{"formula": "In2NSb", "sg": "P3m1, No. 156", "xc": "PBEsol", "remark": "without LO-TO splitting", "highest zone-center phonon frequency [cm-1]": 459}
{"formula": "NaSn3", "sg": "Pm-3m, No. 221", "xc": "MACE-MPA-0 (machine-learned potential)", "remark": "without LO-TO splitting", "highest zone-center phonon frequency [cm-1]": 151}
{"formula": "CeRu2Si2", "sg": "I4/mmm", "xc": "PBEsol", "remark": "without LO-TO splitting", "highest zone-center phonon frequency [cm-1]": 396}
{"formula": "Cs2HBr", "sg": "P4/mmm, No. 123", "xc": "PET-MAD-S 1.6 (machine-learned potential)", "remark": "without LO-TO splitting", "highest zone-center phonon frequency [cm-1]": 469}